Computed values

| Crystal | Space group | measured | Method | Remark | Result |
|---|---|---|---|---|---|
| S₃O₇ | P1, No. 1 | - | derived from HSE06, and from the study of self-trapping (r²SCAN+rVV10, with the carrier's self-interaction removed), with any spin-orbit correction | - | calculated bandgap with any SOC correction, minus the depth of the hole polaron level 2.34 eV |
| α-PbO2-type GeO₂ | - | GeO2 (amorphous): Young's modulus = 43.1 GPa; GeO2 (amorphous, vitreous): shear modulus = 18.9 GPa (77 K) | r2SCAN meta-GGA | - | shear modulus 149 GPa; Young's modulus E 375 GPa |
| InSbSe | P3m1, No. 156 | - | the study of doping limits (r²SCAN+rVV10, against HSE06's band edges) | - | p-type doping limit above the VBM -0.80 eV |
| MgIn14TcO24 | P1 | - | HSE06 hybrid DFT | - | calculated minimum vertical gap between the valence and conduction bands 2.22 eV |
| Sc₆Cs₂S₉ | P3̄1m, No. 162 | - | r²SCAN+rVV10 | with most of the surface rearranged | Wulff-shape surface energy Σγ_hkl A_hkl/ΣA_hkl 0.54 J/m²; proportion of the equilibrium particle surface occupied by the dominant facet type 55 %; ECS flatness 1.52; equilibrium crystal shape (ECS) elongation 1; equilibrium morphology sphericity 0.84; 5 nm particle formation energy -1.983 eV per atom |
| Sr2ThO4 | Pbam | - | r2SCAN meta-GGA | - | shear modulus 50 GPa; Young's modulus E 128 GPa |
| CuTi₈C₃N₄ | P4₃32, No. 212 | - | r2SCAN meta-GGA | - | magnetization M 0.00 μ_B/atom |
| ordered InSb₀.₂₅As₀.₇₅ | Cmcm, No. 63 | - | r²SCAN+rVV10 | - | magnetization M 0.00 μ_B/atom |
| W₂TaAl₂LiN₆ (310) surface | Cmc2₁, No. 36 | - | r2SCAN meta-GGA | perhaps lowered by a distortion | specific surface energy 2.36 J/m² |
| Bi₅Ag₆Cs₁₂ICl₃₆ (101̄) surface | C2/m, No. 12 | - | r2SCAN meta-GGA | - | ionization energy 5.01 eV |
| Zr₃Si₂ (100) surface | P4/mbm, No. 127 | - | r2SCAN meta-GGA | - | work function Φ 3.63 eV |
| Sn₇HfMg₇GeF₄₈ | P1, No. 1 | - | r2SCAN meta-GGA | - | magnetization M 0.00 μ_B/atom |